Simulation summary

r²SCAN+D3(BJ) gives a two-dimensional crystal of BiIn₃Sb₂Te₉ (Cm, #8) (2 layers) (remark: doubtful) an ionization potential (IP) of 5.3 eV.
HSE06 hybrid DFT predicts that a neutral Ga antisite on the In site (GaIn) in ordered In₀.₂₅Ga₀.₇₅Sb (P3m1, #156) (32-atom cell, from the pure elements) (remark: doubtful: it includes the strain energy of another functional's geometry) has a formation enthalpy of -0.2 eV.
HISS predicts that a two-dimensional crystal of AsS₆Sb₃ has a calculated widest gap in the density of states around E_F of 1.715 eV and a calculated energy gap between occupied and unoccupied states of 1.715 eV.
r²SCAN+D3(BJ) gives a two-dimensional crystal of Bi₂MgTe₄ (R3̄m, #166) (2 layers) a hole effective mass m_h* harmonically averaged over directions of 1.568 m₀.
DFT (PBEsol) predicts that the (0001) surface of In₃Mg₂ (R3̄m, #166) (12.2 Å film) has a density of electronic states g(E) within roughly 0.2 eV on either side of the Fermi level of 0.538 states/eV per atom.
PBEsol+DMFT predicts that an As substitutional on Ge (As_Ge) in GeSi₃VW (P4mm, #99) (1 in 4) has a highest long-lived on-site d-electron moment in the paramagnetic (PM) phase of 0.186 μB and a largest equal-time local magnetic moment of any d shell of 1.810 μB.
PET-MAD-S 1.6 (machine-learned potential) gives AgCl₅K₄ (I4, #79) a bulk modulus B_0 of 21 GPa.
HSE06 hybrid DFT predicts that a Sn substitutional on Zr (SnZr) (next to 3 C and 3 N) in C₃Hf₅N₄Zr₂ (Cm, #8) (1 in 6) has a density of electronic states g(E) within roughly 0.4 eV on either side of the Fermi level of 0.207 states/eV per atom.
r2SCAN meta-GGA gives Mg2Cd4Se5Te (Cm) an effective mass of electrons of 0.13 m₀.
DFT (PBEsol) predicts that EuPPd (P6₃/mmc, #194) has a magnetic moment per atom of 2.2 μ_B/atom.
DFT (PBEsol) gives the neutral O vacancy (VO) (site 2 of 8) in O₈Se₂SrU (P1̄, #2) (24-atom cell) (remark: doubtful) a maximum site-projected spin moment of 1.146 μB.
r²SCAN-L gives AuCrPt₆ (P4/mmm, #123) a density of electronic states g(E) within roughly 0.4 eV on either side of the Fermi level of 1.104 states/eV per atom, a degree of spin polarisation around E_F of 26.49 % and a maximum site-projected spin moment of 2.664 μB.
r²SCAN+SOC gives the (112̄0) surface of C₂PSnTa₄ (P6̄m2, #187) (6.5 Å film) (remark: doubtful: it includes the strain energy of another functional's geometry) an E_surf of 2.3 J/m^2.
r²SCAN+SOC gives InPt₂Sn₃Sr₂ (Cm, #8) a density of electronic states g(E) within roughly 0.2 eV on either side of the Fermi level of 0.367 states/eV per atom.
DFT (PBEsol) gives a Cu substitutional on Mn (CuMn) in Co₂FeGa₂Ir₂Mn (P4̄m2, #115) (1 in 4) an energy of substitution of 0.8 eV.
r2SCAN meta-GGA gives a neutral Tc interstitial (Tcᵢ) in Cl₆CsTc (R3̄m, #166) (32-atom cell) a largest displacement of a host atom of 1.233 Å.
r²SCAN+SOC gives molybdenum hemicarbide (Mo₂C) (P3̄1m, #162) a density of electronic states g(E) within roughly 0.4 eV on either side of the Fermi level of 0.620 states/eV per atom.
HSE06 hybrid DFT gives the (110) surface of Ca3Ag2Zn (P4/mmm) (10.2 Å film) a calculated E_g of 0.0 eV.
WC gives the (001) surface of Ba₂MgO₃ (C2/c, #15) (12.5 Å film) (remark: doubtful: it includes the strain energy of another functional's geometry) an E_surf of 0.9 J/m^2.
r²SCAN+D3(BJ)-ATM predicts that a neutral Sn antisite on the Ti site (SnTi) (8-fold site) in OSn₃Ti₅ (P6₃/mcm, #193) (36-atom cell, from the pure elements) (remark: doubtful: it includes the strain energy of another functional's geometry) has a formation enthalpy of 2.7 eV.
rVV10 gives CdSe₁₂Ta₅ (P3, #143) (close pair) (remark: doubtful: the cells may differ in a second way, such as a distortion that only some of them made, so their differences needn't come from the stated change) an E_int of the pair (< 0 for attraction) of -0.435 eV.
PBEsol+DMFT predicts that a (10-10) film of Ag2CrO2 (about 10 Å thick, with Cu for the outermost Ag) has a calculated E_g of 0.0 eV.
MS-PBEl predicts that ordered OsSbTe₀.₂₅S₀.₇₅ (P1, #1) (remark: doubtful: it includes the strain energy of another functional's geometry) has an energy relative to the composition-weighted average of OsSbTe and OsSbS in their P21/c forms of 47.55 meV/atom.
HSE06 hybrid DFT gives the (110) surface of Al₂CuPt₂Ti (P2/m, #10) (7.5 Å film) a work function φ of 4.2 eV.
r²SCAN+rVV10 predicts that a Fe substitutional on Al (FeAl) in chalcopyrite silver aluminum ditelluride (1 in 8) has a total spin magnetic moment of the cell of 5 μB and a maximum site-projected spin moment of 3.622 μB.
DFT (PBEsol) predicts that a Nb substitutional on Ti (NbTi) (12-fold site) in CGa₂Ti₆ (P4/mmm, #123) (1 in 24) has an energy of substitution of 0.1 eV.
HSE06 hybrid DFT predicts that a Si substitutional on Ga (SiGa) in GaGeInTe₃ (P3m1, #156) (1 in 4) (remark: doubtful: it includes the strain energy of another functional's geometry) has an energy of substitution of 0.9 eV.
DFT (PBEsol) gives Cl substituting for O in SrLa2AlO (P2/m) (1 in 6) an energy of substitution of 3.6 eV.
TM gives In3GaSe3S (Pm) a calculated minimum direct band gap of 0.848 eV.
HSE06 hybrid DFT gives InPd₂Zn (P4/mmm, #123) a density of electronic states g(E) within roughly 0.4 eV on either side of the Fermi level of 0.316 states/eV per atom.
DFT (PBEsol) gives a neutral O interstitial defect (Oᵢ) in AuPt₃Zn₂ (P4/mmm, #123) (24-atom cell) a density of electronic states g(E) within roughly 0.4 eV on either side of the Fermi level of 0.375 states/eV per atom.
DFT (PBEsol) gives the (010) surface of AgCuLa₂ (Pmn2₁, #31) (22.4 Å film) an E_surf of 1.0 J/m^2.